First-principles data

Pt3Nb (Pmmn) by PET-OMat-S (machine-learned potential) => formation energy -0.67 eV per atom
Ta4Ru5Ag (C2/m) by r2SCAN => formation energy -0.23 eV per atom
SnPdTi6 (P3) by PET-OMAD-S (machine-learned potential) => formation energy -0.35 eV per atom
Ga2Sn5ZrO2 (Amm2) by LDA (remark: doubtful: it includes the strain energy of another functional's geometry) => formation energy -0.63 eV per atom
TaGaO4 (Imm2) by SevenNet-0 (machine-learned potential) => formation energy -2.41 eV per atom
CoAg2Sr2O2Se2 (I4/mmm) by PBEsol => formation energy -1.30 eV per atom
GaAgMg2Te3Se (Cm) by HSE06 => formation energy -0.77 eV per atom
Ir3PtGe2 (P-6m2) by N12 => formation energy -0.18 eV per atom
CuAg2PS4 (Aem2) by LDA (remark: doubtful: it includes the strain energy of another functional's geometry) => formation energy -0.26 eV per atom
Sn2AuCu4Ag (Pmm2) by PBEsol => formation energy -0.02 eV per atom
Nb4Hf (C2/m) by HSE06 => formation energy 0.07 eV per atom
Nb3BC3 (Imm2) by PET-OMat-S (machine-learned potential) => formation energy -0.13 eV per atom
Ge4RuCo4Ni (P4/mmm) by PBEsol => formation energy -0.11 eV per atom
Pb2Zr3HfAs2 (P-3m1), P-3m1 order with 17% unlike pairs by PBEsol => formation energy -0.68 eV per atom
MoZr8 (I4/mmm) by vdW-DF-cx (remark: doubtful: it includes the strain energy of another functional's geometry) => formation energy 0.05 eV per atom
TaHf2SSe5 (Cm) by r²SCAN+D3(BJ) => formation energy -1.37 eV per atom
CoPS (Pmn21) by HSE06 => formation energy -0.61 eV per atom
Hg2ZnAu2Y2 (P-1), P-1 order with 25% unlike pairs by HSE06 (remark: doubtful: it includes the strain energy of another functional's geometry) => formation energy -0.58 eV per atom
Al3FeRu4 (P4/mmm) by PBEsol => formation energy -0.46 eV per atom
Mn4HfTi (P-3m1) by r2SCAN (remark: doubtful: it includes the strain energy of another functional's geometry) => formation energy 0.00 eV per atom
Mn4MoTi (F-43m) by r²SCAN+rVV10 (remark: doubtful: it includes the strain energy of another functional's geometry) => formation energy 0.13 eV per atom
In3PAs2 (I-4m2) by r²SCAN+D3(BJ) => formation energy -0.37 eV per atom
W2ZrPd4Ge2Si2 (Immm) by LDA (remark: doubtful: it includes the strain energy of another functional's geometry) => formation energy -0.41 eV per atom
LaYO3 (P3m1) by PBEsol => formation energy -3.56 eV per atom